Calculated properties

According to mBEEF, the (010) surface plane of InSbTe4 [C2/m] (8.6 Å slab) has a WF of 5.17 eV.

According to HISS, the (10-11) surface plane of Ir3Sn4 [R-3m] (7.1 Å slab) has a WF of 4.47 eV.